| compound | case | theory | remark | per-cell infrared absorption intensity summed over x and y in the surface plane [km/mol] |
|---|---|---|---|---|
| unpassivated Si(100) reconstructed into asymmetric dimers with p(2×2) periodicity | band of the antisymmetric N-C stretch of CH3 bonded to N (mixed with the skeletal bend at Si bonded to N and three Si; rock of CH3 bonded to N; one mode per cell) at the reacting site after the step SiMe3(NMe2) → SiMe3* + NMe2*, 1.2 nm² cell | PBEsol | not checked against measurements; the product may have lower forms; rough, from few k-points | 190 |